Calculated properties

Calculations on W3MoSe8 in P-6m2 with vdW-DF-cx yield a density of 8.78 g/cm³ and an energy above competing phases of 1 meV/atom.
Calculations on Ni2Ge in P-62m with r2SCAN yield a density of 9.00 g/cm³, an energy above competing phases of 6 meV/atom, a cohesive energy of 4.65 eV/atom and a states at Fermi level of 0.32 per eV per atom.
Calculations on γ-tantalum oxynitride with r2SCAN yield a density of 8.68 g/cm³, an energy above competing phases of 44 meV/atom and a cohesive energy of 7.30 eV/atom.
With r2SCAN, we obtain for Cu8GeTeS5 in Pmn2_1, no. 31 a density of 5.76 g/cm³ and a cohesive energy of 3.67 eV/atom.
With r2SCAN, we obtain for Ag2CrF6 in P321, no. 150 a density of 4.92 g/cm³, an energy above competing phases of -14 meV/atom and a cohesive energy of 3.72 eV/atom.
With r2SCAN, we obtain for TaS in P-6m2 a density of 11.53 g/cm³, a cohesive energy of 6.26 eV/atom and a states at Fermi level of 0.583 per eV per atom. In experiments on TaS (phase not stated), the density is 9.2 g/cm³.
With r2SCAN, we obtain for Lu5Zr2TiN8 in R-3m, no. 166 a density of 10.21 g/cm³, an energy above competing phases of 38 meV/atom, a cohesive energy of 6.75 eV/atom and a states at Fermi level of 0.22 per eV per atom.
Calculations on Ba3Dy2Ag2O5Te2 in Cmc21 with r²SCAN+rVV10 yield a density of 7.29 g/cm³ and an energy above competing phases of 24 meV/atom.
With r²SCAN+rVV10, we obtain for AgAuSb2Te2 in Cc, no. 9 a density of 8.03 g/cm³ and a cohesive energy of 3.00 eV/atom.
With r2SCAN, we obtain for YZnSn in P6_3/mmc, no. 194 a density of 6.53 g/cm³, an energy above competing phases of -63 meV/atom, a cohesive energy of 3.64 eV/atom and a states at Fermi level of 0.15 per eV per atom.
With r²SCAN+U, we obtain for Cr12O19 in R-3, no. 148 a density of 4.49 g/cm³.
With r2SCAN, we obtain for ordered Ge0.125Si0.875O2 in P3_121, no. 152 a density of 2.86 g/cm³, an energy above competing phases of 13 meV/atom and a cohesive energy of 6.28 eV/atom.
Calculations on BeAl2Ta2O9 in Cc, no. 9 with r2SCAN yield a density of 6.74 g/cm³, an energy above competing phases of 82 meV/atom and a cohesive energy of 6.84 eV/atom.
Calculations on SrBi3 in C2/m with r2SCAN yield a density of 8.35 g/cm³, an energy above competing phases of 37 meV/atom and a states at Fermi level of 0.23 per eV per atom.
Calculations on BaBeTe2 in C2/c, no. 15 with r2SCAN yield a density of 5.21 g/cm³ and a cohesive energy of 3.76 eV/atom.
With r²SCAN+U, we obtain for Cs3MnO4 in Pnma a density of 4.71 g/cm³ and an energy above competing phases of -165 meV/atom.
Calculations on LiRh2Ga3 in P-3m1 with PBEsol yield a density of 8.74 g/cm³, an energy above competing phases of 14 meV/atom and a states at Fermi level of 0.36 per eV per atom.
Calculations on ordered Ge0.75Si0.25 in P-4m2, no. 115 with r2SCAN yield a density of 4.63 g/cm³, an energy above competing phases of 8 meV/atom and a cohesive energy of 4.07 eV/atom.
With r2SCAN, we obtain for Heusler Co2MnGa in Fm-3m, no. 225 a density of 8.81 g/cm³, an energy above competing phases of -1 meV/atom, a cohesive energy of 4.09 eV/atom and a states at Fermi level of 0.59 per eV per atom.
With r²SCAN+rVV10, we obtain for beta-indium(III) selenide in R-3m, no. 166 a density of 5.63 g/cm³, an energy above competing phases of 35 meV/atom and a cohesive energy of 3.32 eV/atom. In experiments on In2Se3 (phase not stated), the density is 5.67 g/cm³ (300 K) and the cohesive energy is 3.05 eV per atom (heats of formation).
Calculations on LiCaCuSiS4 in I-4, no. 82 with r2SCAN yield a density of 2.88 g/cm³ and a cohesive energy of 4.25 eV/atom.
Calculations on Ba2NbO4 in I4/mmm with r2SCAN yield a density of 6.36 g/cm³, an energy above competing phases of 6 meV/atom, a cohesive energy of 6.15 eV/atom and a states at Fermi level of 0.30 per eV per atom.
Calculations on WAs2Te2 in P3m1, no. 156 with r²SCAN+rVV10 yield a density of 7.20 g/cm³ and a cohesive energy of 3.94 eV/atom.
With r2SCAN, we obtain for NaHg7 in P-6m2 a density of 11.50 g/cm³, an energy above competing phases of 8 meV/atom, a cohesive energy of 0.65 eV/atom and a states at Fermi level of 0.25 per eV per atom.
With r2SCAN, we obtain for LiTaW3Si8N16 in R3m, no. 160 a density of 6.28 g/cm³, an energy above competing phases of 54 meV/atom and a cohesive energy of 6.20 eV/atom.
Calculations on Co3RuGa4 in I4/mmm, no. 139 with PBEsol yield a density of 9.65 g/cm³, an energy above competing phases of 2 meV/atom and a states at Fermi level of 0.32 per eV per atom.
With r²SCAN+rVV10, we obtain for AlSnGeSb in R3m, no. 160 a density of 4.90 g/cm³, an energy above competing phases of 34 meV/atom and a cohesive energy of 3.60 eV/atom.
With r2SCAN, we obtain for Mn2Co7Ge3 in I4/mmm, no. 139 a density of 8.89 g/cm³, an energy above competing phases of 2 meV/atom, a cohesive energy of 4.46 eV/atom and a states at Fermi level of 0.34 per eV per atom.
Calculations on SrMn(CO3)2 in R32, no. 155 with r²SCAN+U yield a density of 3.56 g/cm³ and an energy above competing phases of 39 meV/atom.
With r2SCAN, we obtain for LiLa2O2(AsO4) in P2/c, no. 13 a density of 5.41 g/cm³, an energy above competing phases of 41 meV/atom and a cohesive energy of 5.75 eV/atom.
With r2SCAN, we obtain for Hf2(CN2)N2 in P-3m1, no. 164 a density of 8.22 g/cm³, an energy above competing phases of -38 meV/atom and a cohesive energy of 6.96 eV/atom.
With r2SCAN, we obtain for HfZnGa2 in P4/mmm, no. 123 a density of 9.86 g/cm³, an energy above competing phases of -3 meV/atom, a cohesive energy of 3.82 eV/atom and a states at Fermi level of 0.25 per eV per atom.